Simulation summary

Formula; Symmetry; System; Method; Calculated VBM–CBM gap [eV]; observed
Ge3Si; P-4m2, No. 115; P = 2 GPa; GFN1-xTB (tight binding); 0.2; -
ScGeSbS4; R3m, No. 160; -; optB86b-vdW; 0.5; -
Sc2ZnAl; P4/mmm, No. 123; (110)-plane biaxial strain: +3%, cell clamped out of plane; HSEsol; 0.0; -
Li2H4O2BrI; Pmm2, No. 25; +0.5% [001] uniaxial strain; DD-RSH-CAM; 6.5; -
K2ZnO2; I4/mmm, No. 139; -; EV93; 2.5; -
Ta3Ru4Cu; Pmmm; +4.5% uniaxial strain along [001], other dimensions held; HISS+SOC; 0.0; -
SrBi2O6; P-31m, No. 162; +4.5% biaxial strain parallel to (10-10); r2SCAN+SOC; 1.7; unstrained SrBi2O6 (P-31m): optical gap = 2.0 eV (diffuse reflectance)
Cd2Be2SSe3; P3m1; -; HSE06 hybrid DFT; 2.1; -
Ti2NbCu; Fm-3m, No. 225; -; r2SCAN meta-GGA; 0.0; -
Cu2InGaSe4; I-4; -; HSE06 hybrid DFT; 2.2; -
CdZn7Se2Te6; Pmm2, No. 25; -1.6% biaxial strain parallel to (010); DFT (PBEsol); 0.9; -
Cu2CdSnSeSTe2; Cm, No. 8; -; DFT (PBEsol); 0.0; -
Hf2WN3; Immm, No. 71; -; HSE03+SOC; 0.0; -
Y2GaGe; Amm2, No. 38; -; DFT (PBEsol); 0.0; -
Cu2Ga3; P-3m1, No. 164; with the lattice vectors of Cu2Al3; HSE06 hybrid DFT; 0.0; -
TiHf2; Cmmm, No. 65; -; PBEsol+DMFT; 0.0; -